Computed values

1. Sc$_2$AsTe$_2$ (R$\bar{3}$m, no. 166): rev-vdW-DF2 density 5.42 g/cm³, decomposition energy (negative if stable) 99 meV/atom, N(E$_F$) 0.57 per eV per atom
2. Sr3LaScN4 (P21/c): r2SCAN density 4.82 g/cm³, decomposition energy (negative if stable) 24 meV/atom, crystal binding energy relative to isolated atoms 4.79 eV/atom